Calculations on Pb3ZnSe4 (P-43m) with mBJ yield a computed bandgap of 0.91 eV.